{"formula": "Hf2ZrTiS8", "sg": "P2/m", "xc": "DFT (LDA)", "remark": "doubtful: it includes the strain energy of another functional's geometry", "energy of mixing from HfZrS4 and HfTiS4 in the P-3m1 structure [meV/atom]": 2.646}
{"formula": "CsCrS2", "sg": "R-3m", "case": "(11-20) surface, 5.5 Å film", "xc": "DFT-r2SCAN", "electron affinity [eV]": 2.66}
{"formula": "monoclinic ordered Ge0.75Sn0.25", "sg": "P21/m, no. 11", "xc": "DFT-PBEsol", "lattice constant a [Å]": 6.874, "lattice constant b [Å]": 4.116, "lattice constant c [Å]": 7.253, "density [g/cm³]": 5.448, "mean distance to the nearest neighbour [Å]": 2.520, "β of the conventional cell [°]": 90.08}
{"formula": "L12 PtNi3", "sg": "Pm-3m", "case": "(111) surface, 10.6 Å film", "xc": "DFT-r2SCAN", "work function [eV]": 4.89}